First-principles data

1. CoLaAsH (space group P4/nmm): DFT-r2SCAN mass density 7.01 g/cm3, energy relative to competing phases 86 meV atom⁻¹, density of states at the Fermi energy 0.44 per eV per atom
2. Fe3Co2 (space group R-3m): DFT-r2SCAN net magnetization 2.4 μB/atom
3. MgAg<sub>2</sub>GeTe<sub>4</sub>(001) slab (space group I-4): DFT-r2SCAN (remark: may be polar) surface energy σ 0.4 J m-2
4. MnP-type NiSi(111) slab: DFT-r2SCAN (remark: on (111), with the saddle 0.50 eV below the gas) activation barrier E<sub>a</sub> for dissociative adsorption of H<sub>2</sub>(g) calculated with the r2SCAN functional 0 eV
5. AgCuZnSnTe4 (space group I-4): DFT-r2SCAN enthalpy of formation -0.3 eV atom⁻¹
6. In<sub>2</sub>Zr<sub>2</sub>N (space group P-3m1): DFT-r2SCAN mass density 7.59 g/cm3, energy relative to competing phases 125 meV atom⁻¹, atomization energy per atom 5.09 eV atom⁻¹, density of states at the Fermi energy 0.58 per eV per atom
7. Sc6FeTe2 (space group P-62m): DFT-r2SCAN B<sub>0</sub> 71 GPa
8. PdPrSb<sub>2</sub>(103) slab (space group P4/nmm): DFT-r2SCAN surface energy σ 0.8 J m-2
9. RhSmSr<sub>3</sub>O<sub>6</sub> (space group R-3c): DD-r2SCANH (remark: 4f levels left out) minimum direct energy gap less the fundamental gap with the dielectric-dependent hybrid DD-r²SCANH 0.06 eV
10. HgGaSbTe (space group R3m), (11-20) surface: the study of adsorption in HSE06+D4 (starting from r2SCAN+rVV10's structures) O adsorption energy (HSE06+D4) 0.91 eV, S adsorption energy (HSE06+D4) -0.37 eV, HSE06-D4 adsorption energy of O relative to that of S 1.28 eV
11. Na2Pb2S3 (space group C2/m), (31-1) surface: r2SCAN+rVV10 surface energy σ 0.3 J m-2
12. Gd2ZrO5 (space group Pnma), (102) surface: DFT-r2SCAN surface energy σ 1.1 J m-2
13. Ga3AsS3 (space group Cm): r2SCAN+rVV10 mass density 4.08 g/cm3, energy relative to competing phases 25 meV atom⁻¹, atomization energy per atom 3.74 eV atom⁻¹
14. half-Heusler BiPdLa(100) slab: DFT-r2SCAN adsorption energy of intact H<sub>2</sub>S (r²SCAN) -0.57 eV
15. Be2GeSiN4 (space group I-4), Co on Si's site: r2SCAN, against HSE06's band edges depth of the donor charge transition level from the CBM 2.95 eV, acceptor level above the VBM 2.25 eV, distance of the deepest charge transition level from the closer band edge 2.25 eV
16. RuMnBa<sub>2</sub>O<sub>6</sub> (space group R-3m): DFT-HSE06 enthalpy of formation -2.1 eV atom⁻¹
17. arsenopyrite-type RuSbTe: r2SCAN+rVV10 enthalpy of formation -0.4 eV atom⁻¹
18. Zr<sub>4</sub>YN<sub>6</sub> (space group Cmcm): DFT-r2SCAN volume 13 Å3/atom
19. CON<sub>6</sub> (space group Pnma): r2SCAN+rVV10 shear modulus of elasticity 6 GPa, Young's modulus of elasticity 17 GPa
20. In<sub>15</sub>PdSe<sub>16</sub>S<sub>8</sub> (space group P1): r2SCAN+rVV10 (remark: the magnetic order is undecided) net magnetization 0.0 μB/atom
21. InSbSe (space group R-3m): DFT-HSE06 theoretical VBM–CBM gap 0.0 eV
22. HgSb<sub>4</sub>Te<sub>7</sub> (space group P-3m1): optB86b-vdW net magnetization 0.0 μB/atom
23. Zn<sub>2</sub>CdMg<sub>2</sub>Te<sub>5</sub> (space group I-4m2), In dopant on a Mg site: r2SCAN+rVV10, against HSE06's band edges depth of the donor charge transition level from the CBM 0.57 eV, distance of the deepest charge transition level from the closer band edge 0.57 eV
24. CaMgPb (space group Pnma): DFT-r2SCAN volume 28 Å3/atom
25. Ta6W5Rh (space group Immm): r2SCAN+rVV10 enthalpy of formation -0.2 eV atom⁻¹
26. KRh2Ge2 (space group I4/mmm): DFT-r2SCAN shear modulus of elasticity 34 GPa, Young's modulus of elasticity 80 GPa
27. scheelite-type TcAgO<sub>4</sub> (space group I4<sub>1</sub>/a): r2SCAN+rVV10 net magnetization 0.0 μB/atom
28. Sc<sub>2</sub>Cu<sub>2</sub>Sr<sub>3</sub>O<sub>5</sub>S<sub>2</sub> (space group I4/mmm): DFT-HSE06 HSE06 minimum same-k energy spacing from the lowest conduction band to the next near the conduction band minimum (up to 5 eV) 0.60 eV
29. Al<sub>3</sub>Co<sub>4</sub>Fe(110) slab (space group P4/mmm): DFT-r2SCAN surface energy σ 2.4 J m-2
30. CuIn2S3I (space group Cm), (10-1) surface: DFT-r2SCAN (remark: may be polar) surface energy σ 0.3 J m-2
31. AgCa<sub>2</sub>Sr(010) slab (space group Cmcm): DFT-r2SCAN surface energy σ 0.4 J m-2
32. SnAgY (space group P-62m): DFT-r2SCAN B<sub>0</sub> 78 GPa